Computed values

Crystal & Space group & experimental value & Method & Maximum local spin moment [Bohr magnetons] \\
\hline
CrNi6Bi & P4/mmm & - & DFT (r2SCAN) & 2.877 \\
rhombohedral FeCl2 & R-3m, No. 166 & ordered moment = 4.4 μB (hexagonal, for Fe, neutron diffraction) & hybrid DFT (HSE06) & 3.661 \\